DFT (r2SCAN) gives monoclinic Zr$_2$Ti$_3$Ni$_2$ (space group C2/m, #12) a unit-cell edge length a of 10.26 Å, a lattice constant b of 3.972 Å and a lattice parameter c of 6.674 Å.

SevenNet-l3i5 (machine-learned potential) gives IrPdGe2 (space group Pmn21) an enthalpy of formation of -0.39 eV/atom.

DFT (r2SCAN) predicts that the (10$\bar{1}$0) surface of NiAs-type NiPo (7.2 Å film) has a mean distance to the closest neighbouring atom of 2.638 Å, a height difference between the highest and lowest nuclei in the film of 5.842 Å and a minimum distance between any two atoms of 2.562 Å.

DFT (PBEsol) gives Sn substituting for Ge (site 2 of 2) in La5Ge2Te (space group Fmmm) (1 in 8) a N(E) within ~0.4 eV of E$_F$ of 1.155 states/eV per atom.

DFT (PBEsol) predicts that monoclinic MnFe$_3$Pt$_4$Ni$_5$ (space group Cm, #8) has a N(E) within ~0.4 eV of E$_F$ of 0.921 states/eV per atom, a degree of spin polarisation around E$_F$ of -31.78 %, a largest atomic spin magnetic moment of 3.301 μB and a mixing energy relative to Fe$_4$Pt$_4$Ni$_5$ and Mn$_4$Pt$_4$Ni$_5$ in the I4/m structure of -0.290 meV per atom.

WC gives the (110) surface of tetragonal Ti$_4$MoNi (space group P4/mmm, #123) (4.4 Å film) a work function φ of 3.76 eV.

hybrid DFT (HSE06) predicts that tetragonal Ti$_2$WRu (space group P4/mmm, #123) has a N(E) within ~0.4 eV of E$_F$ of 0.636 states/eV per atom.

DFT (PBEsol) predicts that a $\mathrm{I_{Te}}$ center in tetragonal LaBiTe (space group P4/nmm, #129) (1 in 8) (remark: doubtful) has a substitution energy of -0.58 eV.